First-principles data

[harmonic transition-state theory on RPBE//rev-vdW-DF2] reaction Ir(acac)3* + H* → Ir(acac)2* + Hacac* on Al/Ir-terminated IrAl(110), Hacac: acetylacetone (enol), acac: acetylacetonate (remark: the path may rise further; only an estimate, as no saddle converged): log10 of the forward rate constant in s⁻¹ (200 °C, per site at unit coverages) = -4.2, log10 of the forward rate constant in s⁻¹ (300 °C, per site at unit coverages) = -1.4, log10 of the forward rate constant in s⁻¹ (400 °C, per site at unit coverages) = 0.6, log10 of the backward rate constant in s⁻¹ (300 °C, per site at unit coverages) = -1.5
[rev-vdW-DF2] reaction Co(iPr-dad)2* → Co(iPr-dad)* + iPr-dad* on Si-terminated CoSi2(111), iPr-dad: 1,4-diisopropyl-1,4-diazabutadiene (remark: this method puts whole depositions too far uphill): reaction energy (each species adsorbed separately) = -3.36 eV
[PBEsol on r2SCAN+rVV10 geometries] Ta in place of Hf at the 180° domain wall on (010) in polar orthorhombic (Pca21) HfO2, with the tetragonal pattern reversed and the polar layers in register, which is locally Pbca, charge +1, defect at (0, 0, 0) of the non-polar parent's cell, one defect per 53 Å² of wall (remark: not checked against measurements; uncorrected for its images' field, which can attract the wall): binding energy to the wall (positive if they attract) = -0.005 eV, size of its energy difference between the two domains = 0.000 eV
[r2SCAN+rVV10] CdI2-type HfS₂, As incorporated on the Hf sublattice: distance from the As atom to its nearest neighbour, S (charge -1) = 2.51 Å, displacement of the As atom from the lattice site (charge -1) = 0.01 Å